| crystal | method | formation energy [eV/atom] |
|---|---|---|
| antiferroelectric PbZrO3 | HSE | -2.54 |